Relaxed structures from a DFT study of BH2 adsorbed on Ir(111) precovered with 7.8 Cl per nm²

They can include metastable forms and reference structures, such as a clean host or a free molecule. Learned potentials proposed many of the starting structures, and made any amorphous part.

A slab (BCl8H2Ir96), relaxed in rev-vdW-DF2 with the first 64 atoms held:
107
Lattice="10.9144 0 0 -5.4572 9.4522 0 0 0 27.5" pbc="T T F"
Ir 1.364 0.788 6
Ir 4.093 0.788 6
Ir 6.822 0.788 6
Ir 9.55 0.788 6
Ir 0 3.151 6
Ir 2.729 3.151 6
Ir 5.457 3.151 6
Ir 8.186 3.151 6
Ir -1.364 5.514 6
Ir 1.364 5.514 6
Ir 4.093 5.514 6
Ir 6.822 5.514 6
Ir -2.729 7.877 6
Ir 0 7.877 6
Ir 2.729 7.877 6
Ir 5.457 7.877 6
Ir 0 0 8.228
Ir 2.729 0 8.228
Ir 5.457 0 8.228
Ir 8.186 0 8.228
Ir -1.364 2.363 8.228
Ir 1.364 2.363 8.228
Ir 4.093 2.363 8.228
Ir 6.822 2.363 8.228
Ir -2.729 4.726 8.228
Ir 0 4.726 8.228
Ir 2.729 4.726 8.228
Ir 5.457 4.726 8.228
Ir -4.093 7.089 8.228
Ir -1.364 7.089 8.228
Ir 1.364 7.089 8.228
Ir 4.093 7.089 8.228
Ir 0 1.575 10.456
Ir 2.729 1.575 10.456
Ir 5.457 1.575 10.456
Ir 8.186 1.575 10.456
Ir -1.364 3.938 10.456
Ir 1.364 3.938 10.456
Ir 4.093 3.938 10.456
Ir 6.822 3.938 10.456
Ir -2.729 6.301 10.456
Ir 0 6.301 10.456
Ir 2.729 6.301 10.456
Ir 5.457 6.301 10.456
Ir -4.093 8.665 10.456
Ir -1.364 8.665 10.456
Ir 1.364 8.665 10.456
Ir 4.093 8.665 10.456
Ir 1.364 0.788 12.684
Ir 4.093 0.788 12.684
Ir 6.822 0.788 12.684
Ir 9.55 0.788 12.684
Ir 0 3.151 12.684
Ir 2.729 3.151 12.684
Ir 5.457 3.151 12.684
Ir 8.186 3.151 12.684
Ir -1.364 5.514 12.684
Ir 1.364 5.514 12.684
Ir 4.093 5.514 12.684
Ir 6.822 5.514 12.684
Ir -2.729 7.877 12.684
Ir 0 7.877 12.684
Ir 2.729 7.877 12.684
Ir 5.457 7.877 12.684
Ir 0.004 0.007 14.895
Ir 8.204 0.002 14.948
Ir -1.334 2.366 14.901
Ir 1.369 2.354 14.919
Ir 4.09 2.374 14.896
Ir 6.832 2.366 14.867
Ir -2.707 4.748 14.9
Ir 0.008 4.713 14.915
Ir 2.739 4.744 14.931
Ir 5.474 4.738 14.945
Ir -4.078 7.083 14.893
Ir -1.356 7.09 14.943
Ir 4.084 7.08 14.904
Ir -2.733 9.439 14.906
Ir 0.012 9.437 14.907
Ir 1.382 7.085 14.952
Ir 5.485 1.588 17.026
Ir -4.083 8.666 17.037
Ir 2.732 1.577 17.089
Ir 8.206 1.57 17.057
Ir 1.425 3.915 17.112
Ir 4.113 3.922 17.121
Ir -1.325 3.953 17.146
Ir 6.828 3.951 17.054
Ir 5.476 6.277 17.068
Ir -1.372 8.681 17.085
Ir 1.377 8.697 17.128
Ir 4.085 8.683 17.066
Ir 0.031 1.566 17.158
Ir -2.717 6.316 17.157
Ir 0.016 6.348 17.166
Ir 2.755 6.299 17.186
B 0.108 4.743 18.533
H 0.032 6.631 18.739
Cl 5.45 7.869 18.94
Cl 8.162 3.113 18.979
Cl 3.461 0.414 19.109
Cl 4.639 3.6 19.365
Cl 1.38 9.198 19.396
Cl 0.098 1.554 19.477
Cl -2.727 6.348 19.482
Cl 2.772 6.258 19.49
H 0.1 4.594 19.719

A slab (BCl8H2Ir96), relaxed in rev-vdW-DF2 with the first 64 atoms held:
107
Lattice="10.9144 0 0 -5.4572 9.4522 0 0 0 27.5" pbc="T T F"
Ir 1.364 0.788 6
Ir 4.093 0.788 6
Ir 6.822 0.788 6
Ir 9.55 0.788 6
Ir 0 3.151 6
Ir 2.729 3.151 6
Ir 5.457 3.151 6
Ir 8.186 3.151 6
Ir -1.364 5.514 6
Ir 1.364 5.514 6
Ir 4.093 5.514 6
Ir 6.822 5.514 6
Ir -2.729 7.877 6
Ir 0 7.877 6
Ir 2.729 7.877 6
Ir 5.457 7.877 6
Ir 0 0 8.228
Ir 2.729 0 8.228
Ir 5.457 0 8.228
Ir 8.186 0 8.228
Ir -1.364 2.363 8.228
Ir 1.364 2.363 8.228
Ir 4.093 2.363 8.228
Ir 6.822 2.363 8.228
Ir -2.729 4.726 8.228
Ir 0 4.726 8.228
Ir 2.729 4.726 8.228
Ir 5.457 4.726 8.228
Ir -4.093 7.089 8.228
Ir -1.364 7.089 8.228
Ir 1.364 7.089 8.228
Ir 4.093 7.089 8.228
Ir 0 1.575 10.456
Ir 2.729 1.575 10.456
Ir 5.457 1.575 10.456
Ir 8.186 1.575 10.456
Ir -1.364 3.938 10.456
Ir 1.364 3.938 10.456
Ir 4.093 3.938 10.456
Ir 6.822 3.938 10.456
Ir -2.729 6.301 10.456
Ir 0 6.301 10.456
Ir 2.729 6.301 10.456
Ir 5.457 6.301 10.456
Ir -4.093 8.665 10.456
Ir -1.364 8.665 10.456
Ir 1.364 8.665 10.456
Ir 4.093 8.665 10.456
Ir 1.364 0.788 12.684
Ir 4.093 0.788 12.684
Ir 6.822 0.788 12.684
Ir 9.55 0.788 12.684
Ir 0 3.151 12.684
Ir 2.729 3.151 12.684
Ir 5.457 3.151 12.684
Ir 8.186 3.151 12.684
Ir -1.364 5.514 12.684
Ir 1.364 5.514 12.684
Ir 4.093 5.514 12.684
Ir 6.822 5.514 12.684
Ir -2.729 7.877 12.684
Ir 0 7.877 12.684
Ir 2.729 7.877 12.684
Ir 5.457 7.877 12.684
Ir 5.466 0.002 14.942
Ir 8.18 0.014 14.883
Ir 1.355 2.344 14.909
Ir -1.352 2.372 14.884
Ir 4.108 2.357 14.943
Ir -2.712 4.726 14.879
Ir 0.036 4.745 14.924
Ir 2.722 4.72 14.896
Ir 5.47 4.708 14.881
Ir -1.382 7.081 14.911
Ir 1.367 7.071 14.907
Ir 4.1 7.092 14.871
Ir 6.817 7.089 14.928
Ir 5.455 9.442 14.934
Ir 2.737 0 14.967
Ir 6.839 2.368 14.966
Ir 2.717 6.275 17.03
Ir 5.446 6.312 17.04
Ir -0.021 1.557 17.071
Ir 2.736 1.561 17.104
Ir 8.221 1.607 17.106
Ir -1.341 3.949 17.057
Ir 4.133 3.927 17.055
Ir 6.87 3.938 17.101
Ir -2.754 6.286 17.076
Ir 4.097 8.638 17.056
Ir -1.363 8.658 17.103
Ir 1.391 8.681 17.053
Ir 5.486 1.578 17.162
Ir 1.403 3.898 17.235
Ir -0.003 6.333 17.238
Ir -4.095 8.653 17.16
B -0.003 4.706 18.59
H -1.303 3.985 18.707
Cl 4.232 5.353 19.034
Cl 2.64 8.204 19.073
Cl 9.617 1.499 19.166
Cl 2.192 2.633 19.19
Cl 7.423 5.196 19.161
Cl -0.712 7.644 19.188
Cl 5.6 1.655 19.47
Cl -4.163 8.615 19.471
H 0.123 4.771 19.782

A slab (BCl8H2Ir96), relaxed in rev-vdW-DF2 with the first 64 atoms held:
107
Lattice="10.9144 0 0 -5.4572 9.4522 0 0 0 27.5" pbc="T T F"
Ir 1.364 0.788 6
Ir 4.093 0.788 6
Ir 6.822 0.788 6
Ir 9.55 0.788 6
Ir 0 3.151 6
Ir 2.729 3.151 6
Ir 5.457 3.151 6
Ir 8.186 3.151 6
Ir -1.364 5.514 6
Ir 1.364 5.514 6
Ir 4.093 5.514 6
Ir 6.822 5.514 6
Ir -2.729 7.877 6
Ir 0 7.877 6
Ir 2.729 7.877 6
Ir 5.457 7.877 6
Ir 0 0 8.228
Ir 2.729 0 8.228
Ir 5.457 0 8.228
Ir 8.186 0 8.228
Ir -1.364 2.363 8.228
Ir 1.364 2.363 8.228
Ir 4.093 2.363 8.228
Ir 6.822 2.363 8.228
Ir -2.729 4.726 8.228
Ir 0 4.726 8.228
Ir 2.729 4.726 8.228
Ir 5.457 4.726 8.228
Ir -4.093 7.089 8.228
Ir -1.364 7.089 8.228
Ir 1.364 7.089 8.228
Ir 4.093 7.089 8.228
Ir 0 1.575 10.456
Ir 2.729 1.575 10.456
Ir 5.457 1.575 10.456
Ir 8.186 1.575 10.456
Ir -1.364 3.938 10.456
Ir 1.364 3.938 10.456
Ir 4.093 3.938 10.456
Ir 6.822 3.938 10.456
Ir -2.729 6.301 10.456
Ir 0 6.301 10.456
Ir 2.729 6.301 10.456
Ir 5.457 6.301 10.456
Ir -4.093 8.665 10.456
Ir -1.364 8.665 10.456
Ir 1.364 8.665 10.456
Ir 4.093 8.665 10.456
Ir 1.364 0.788 12.684
Ir 4.093 0.788 12.684
Ir 6.822 0.788 12.684
Ir 9.55 0.788 12.684
Ir 0 3.151 12.684
Ir 2.729 3.151 12.684
Ir 5.457 3.151 12.684
Ir 8.186 3.151 12.684
Ir -1.364 5.514 12.684
Ir 1.364 5.514 12.684
Ir 4.093 5.514 12.684
Ir 6.822 5.514 12.684
Ir -2.729 7.877 12.684
Ir 0 7.877 12.684
Ir 2.729 7.877 12.684
Ir 5.457 7.877 12.684
Ir 0.008 0.008 14.887
Ir 8.211 0.005 14.928
Ir -1.335 2.368 14.902
Ir 1.381 2.365 14.935
Ir 4.113 2.364 14.939
Ir 6.829 2.367 14.871
Ir -2.713 4.746 14.9
Ir -0.005 4.716 14.897
Ir -4.086 7.079 14.89
Ir -1.365 7.093 14.93
Ir 1.373 7.088 14.944
Ir 4.084 7.074 14.893
Ir -2.742 9.444 14.894
Ir 0.002 9.442 14.886
Ir 2.747 4.729 14.96
Ir 5.473 4.73 14.953
Ir 8.233 1.569 17.035
Ir -4.089 8.664 17.028
Ir 2.741 1.555 17.093
Ir 5.495 1.557 17.068
Ir 1.455 3.901 17.12
Ir 6.83 3.947 17.063
Ir -2.725 6.317 17.149
Ir 5.466 6.274 17.072
Ir 0.011 6.372 17.113
Ir -1.387 8.667 17.08
Ir 1.373 8.669 17.092
Ir 4.083 8.68 17.057
Ir 0.024 1.561 17.159
Ir -1.338 3.947 17.158
Ir 4.139 3.917 17.161
Ir 2.738 6.321 17.172
B 0.115 4.773 18.43
H -0.015 5.968 18.941
Cl 5.432 7.857 18.938
Cl 8.138 3.195 18.994
H 1.094 4.096 18.96
Cl 3.212 0.337 19.123
Cl 6.418 0.4 19.139
Cl 4.421 3.756 19.449
Cl 0.01 1.544 19.488
Cl -2.72 6.371 19.479
Cl 2.647 6.533 19.482

A slab (Cl8Ir96), relaxed in rev-vdW-DF2 with the first 64 atoms held:
104
Lattice="10.9144 0 0 -5.4572 9.4522 0 0 0 27.5" pbc="T T F"
Ir 1.364 0.788 6
Ir 4.093 0.788 6
Ir 6.822 0.788 6
Ir 9.55 0.788 6
Ir 0 3.151 6
Ir 2.729 3.151 6
Ir 5.457 3.151 6
Ir 8.186 3.151 6
Ir -1.364 5.514 6
Ir 1.364 5.514 6
Ir 4.093 5.514 6
Ir 6.822 5.514 6
Ir -2.729 7.877 6
Ir 0 7.877 6
Ir 2.729 7.877 6
Ir 5.457 7.877 6
Ir 0 0 8.228
Ir 2.729 0 8.228
Ir 5.457 0 8.228
Ir 8.186 0 8.228
Ir -1.364 2.363 8.228
Ir 1.364 2.363 8.228
Ir 4.093 2.363 8.228
Ir 6.822 2.363 8.228
Ir -2.729 4.726 8.228
Ir 0 4.726 8.228
Ir 2.729 4.726 8.228
Ir 5.457 4.726 8.228
Ir -4.093 7.089 8.228
Ir -1.364 7.089 8.228
Ir 1.364 7.089 8.228
Ir 4.093 7.089 8.228
Ir 0 1.575 10.456
Ir 2.729 1.575 10.456
Ir 5.457 1.575 10.456
Ir 8.186 1.575 10.456
Ir -1.364 3.938 10.456
Ir 1.364 3.938 10.456
Ir 4.093 3.938 10.456
Ir 6.822 3.938 10.456
Ir -2.729 6.301 10.456
Ir 0 6.301 10.456
Ir 2.729 6.301 10.456
Ir 5.457 6.301 10.456
Ir -4.093 8.665 10.456
Ir -1.364 8.665 10.456
Ir 1.364 8.665 10.456
Ir 4.093 8.665 10.456
Ir 1.364 0.788 12.684
Ir 4.093 0.788 12.684
Ir 6.822 0.788 12.684
Ir 9.55 0.788 12.684
Ir 0 3.151 12.684
Ir 2.729 3.151 12.684
Ir 5.457 3.151 12.684
Ir 8.186 3.151 12.684
Ir -1.364 5.514 12.684
Ir 1.364 5.514 12.684
Ir 4.093 5.514 12.684
Ir 6.822 5.514 12.684
Ir -2.729 7.877 12.684
Ir 0 7.877 12.684
Ir 2.729 7.877 12.684
Ir 5.457 7.877 12.684
Ir 8.177 0.011 14.887
Ir 1.368 2.344 14.892
Ir -1.358 2.362 14.855
Ir 4.103 2.358 14.943
Ir 6.816 2.369 14.942
Ir -2.712 4.723 14.886
Ir 2.726 4.718 14.882
Ir 5.466 4.717 14.876
Ir -1.375 7.084 14.918
Ir 1.37 7.082 14.922
Ir 4.101 7.096 14.875
Ir 6.817 7.093 14.933
Ir -5.451 9.443 14.94
Ir 5.464 0 14.953
Ir 0.016 4.736 14.957
Ir -2.712 9.449 14.977
Ir -0.016 1.561 17.049
Ir 4.131 3.928 17.047
Ir 2.709 6.274 17.042
Ir 5.448 6.329 17.038
Ir 2.72 1.573 17.112
Ir 8.196 1.602 17.052
Ir -1.326 3.922 17.06
Ir 1.367 3.922 17.108
Ir 6.848 3.939 17.082
Ir -2.73 6.271 17.084
Ir 0.001 6.291 17.133
Ir -1.359 8.638 17.122
Ir 1.413 8.686 17.08
Ir 4.089 8.672 17.089
Ir 5.463 1.578 17.165
Ir -4.094 8.656 17.166
Cl 4.093 5.512 18.987
Cl 9.545 2.366 19.057
Cl 2.083 2.765 19.148
Cl 7.459 5.136 19.135
Cl 2.755 8.629 19.142
Cl -0.626 7.49 19.163
Cl 5.531 1.671 19.473
Cl -4.186 8.675 19.475
